Simulation summary

CH3C(CH2)NH(ads) on Cu(111)
functional: RPBE//rev-vdW-DF2
remark: the same calculation in rev-vdW-DF2 missed its lab check
formation energy taking CH4(g), NH3(g) and H2(g) as reference states: 4.30 eV

CCCC/TaSi2(10-12) (Si-terminated)
functional: r2SCAN+rVV10//rev-vdW-DF2
remark: the same calculation in rev-vdW-DF2 missed its lab check
formation energy ΔEf with respect to gaseous CH4 and H2: 6.28 eV

amorphous In-Ga-O (In:Ga = 1:5) containing one interstitial H2 molecule, mean over sites beside voids, Fermi level at the conduction band minimum, against H2 gas
functional: HSE06 hybrid DFT
remark: a learned potential made the glass; not checked against measurements
defect formation energy ΔEf (charge state 0, H2 not dissociated): 0.26 eV

CH3CHCHC adsorbed on Ru(0001)
functional: r2SCAN+rVV10//rev-vdW-DF2
remark: the same calculation in rev-vdW-DF2 missed its lab check
formation energy ΔEf with respect to gaseous CH4 and H2: 2.90 eV

Mo(CH2CCH2)Cp(CO)2 adsorbed on Mo(111)
functional: rev-vdW-DF2
remark: this method missed its lab check
ΔE_form (ref. Mo(s), CH4(g), H2O(g), H2(g)): 7.69 eV

F interstitial in amorphous InGaZnO4, at a site where it rests at charge -1 as a fluoride ion, with F bonded to Zn at 2.16 Å, In at 2.24 Å, Fermi level at the conduction band minimum, against ½F2
functional: DD-PBE0
remark: a learned potential made the glass; not checked against measurements; one site in one model
energy of formation for charge state -1: -3.54 eV

CH3C(O)2CHC(CH2)O(ads) on Rh(211)
functional: optB88-vdW//rev-vdW-DF2
remark: the same calculation in rev-vdW-DF2 missed its lab check
formation energy taking CH4(g), H2O(g) and H2(g) as reference states: 4.48 eV

NH2NH(ads) on W(110)
functional: r2SCAN+rVV10//rev-vdW-DF2
remark: the same calculation in rev-vdW-DF2 missed its lab check
formation energy ΔEf with respect to gaseous NH3 and H2: -0.58 eV

an O vacancy near the interface of amorphous HfO2 on monolayer WS2, 3.2 Å into the amorphous HfO2 from interface 1, at a site bonded to 3 Hf, Fermi level at the VBM of monolayer WS2, against O2 molecules
functional: HSE06+D3(BJ)
remark: one site in one model; a lower structure may be missing; not checked against measurements
formation energy for a defect charge of +2: 2.08 eV

CH2C on Hf/N-terminated HfN(100)
functional: optB88-vdW//rev-vdW-DF2
remark: the same calculation in rev-vdW-DF2 missed its lab check; the program warned about an electronic state
formation energy ΔEf with respect to gaseous CH4 and H2: 2.88 eV

SiCl2I on Ni/Si-terminated NiSi(111)
functional: optB88-vdW//rev-vdW-DF2
remark: the same calculation in rev-vdW-DF2 missed its lab check
reaction energy of formation from gaseous HCl, SiH4, HI and H2: -3.72 eV

H interstitial near the o-Hf0.5Zr0.5O2(100)/a-SiO2 interface, 2.7 Å into the amorphous SiO2 from interface 2, bonded to 1 O at charge +1, bonded to 1 Si + 1 Zr at charge -1, Fermi level at the VBM of orthorhombic Hf0.5Zr0.5O2, against H2 molecules
functional: HISS
remark: one site in one model; not checked against measurements
formation energy for a defect charge of 0: 2.26 eV

Co(CO) adsorbed on Si-terminated CoSi2(111) precovered with 16.1 Si per nm², 1.12 nm² cell
functional: optB88-vdW//rev-vdW-DF2
remark: the same calculation in rev-vdW-DF2 missed its lab check on clean surfaces
ΔE_form (ref. Co(s), CH4(g), H2O(g), H2(g)): 1.13 eV
change in E_ads with respect to the pristine surface (positive = less strongly bound): 0.69 eV

SiBr2N(CH3)2* on Si-terminated HfSi(210) (cell axes b < c < a)
functional: RPBE//rev-vdW-DF2
remark: the same calculation in rev-vdW-DF2 missed its lab check; a bond is so stretched that an adsorbate may be little more than its pieces; some starts fell apart, so it may be short-lived
formation energy against CH4(g), NH3(g), SiH4(g), HBr(g) and H2(g): 0.43 eV

amorphous indium gallium oxide (2:1 In:Ga) with one O replaced by N, at an O site originally bonded to Ga at 1.83 Å, In at 2.03 Å, In at 2.11 Å, Fermi level at the conduction band minimum, against ½N2 and ½O2
functional: r2SCAN meta-GGA
remark: a learned potential made the glass; not checked against measurements, and a related check on crystals missed; one site in one model
energy of formation for charge state +1: 5.30 eV
energy of formation for charge state -1: 4.54 eV

O vacancy that has trapped two H in amorphous In–Ga oxide of composition In:Ga = 3:1, mean over sites, Fermi level at the conduction band minimum, against ½O2 and ½H2
functional: DD-PBE0
remark: a learned potential made the glass; not checked against measurements
energy of formation for charge state +2: 2.81 eV
energy of formation for charge state 0: 4.13 eV

Cl on O's site in amorphous In-Ga-Zn oxide (In:Ga:Zn = 4:1:1), at an O site originally bonded to Zn at 1.96 Å, In at 2.09 Å, In at 2.14 Å, In at 2.20 Å, Fermi level at the conduction band minimum, against ½Cl2 and ½O2
functional: HSE06 (relaxed in HSE06)
remark: a learned potential made the glass; not checked against measurements; one site in one model; includes a lasting rearrangement of the glass
energy of formation for charge state +1: 1.65 eV

atomic C adsorbed on Ni-terminated δ-Ni2Si(100) (axes b < a < c)
functional: RPBE//rev-vdW-DF2
remark: the same calculation in rev-vdW-DF2 missed its lab check
formation energy ΔEf with respect to gaseous CH4 and H2: 2.81 eV

Ir(C2H4)Cp adsorbed on Si-terminated IrSi(011) (axes b < a < c)
functional: RPBE//rev-vdW-DF2
remark: the same calculation in rev-vdW-DF2 missed its lab check
ΔEf (vs. Ir(s), CH4(g), H2(g)): 8.79 eV

substitutional N at the O site in a-InGaZnO with In:Ga:Zn = 1:1:2, at an O site originally bonded to Ga at 1.90 Å, Zn at 2.08 Å, In at 2.09 Å, Zn at 2.25 Å, Fermi level at the conduction band minimum, against ½N2 and ½O2
functional: HISS
remark: a learned potential made the glass; not checked against measurements, and a related check on crystals missed; a single hole may be bound too weakly; one site in one model
energy of formation for charge state 0: 4.90 eV

N on O's site in amorphous In-Ga-Zn oxide (In:Ga:Zn = 3:1:1), at an O site originally bonded to Zn at 2.07 Å, In at 2.12 Å, In at 2.16 Å, In at 2.22 Å, Fermi level at the conduction band minimum, against ½N2 and ½O2
functional: HSE06 hybrid DFT
remark: a learned potential made the glass; not checked against measurements, and a related check on crystals missed; a single hole may be bound too weakly; one site in one model
energy of formation for charge state 0: 5.13 eV

defect of charge +2 consisting of holes self-trapped as a peroxide in an amorphous oxide of indium, gallium and zinc in the atomic ratio 1:4:1, on atoms within a few Å of an O site at the top of the valence band, originally bonded to Ga at 1.82 Å, Ga at 1.91 Å, In at 2.10 Å, Fermi level at the conduction band minimum, against the perfect film
functional: HSE06 (relaxed in HSE06)
remark: a learned potential made the glass; not checked against measurements, and a related check on crystals missed; one site in one model; includes a lasting rearrangement of the glass
energy of formation for charge state +2: 3.93 eV

Cl interstitial in amorphous In-Ga-Zn-O (In:Ga:Zn = 5:1:6), at a site where it rests at charge -1 as a chloride ion, with Cl bonded to Zn at 2.44 Å, Zn at 2.49 Å, In at 2.63 Å, In at 2.68 Å, Fermi level at the conduction band minimum, against ½Cl2
functional: HSE06 (relaxed in HSE06)
remark: a learned potential made the glass; not checked against measurements; one site in one model
energy of formation for charge state -1: 0.30 eV

CoH(PF3)2 on Co/Si-terminated CoSi(100)
functional: r2SCAN+rVV10//rev-vdW-DF2
remark: the same calculation in rev-vdW-DF2 missed its lab check; the slab's lower magnetic state isn't used
ΔE_form (ref. Co(s), HF(g), PH3(g), H2(g)): -6.31 eV